GaAlO₃ [R3c] was studied in rSCAN (remark: doubtful: it includes the strain energy of another functional's geometry), where its E_f equals -2.69 eV per atom.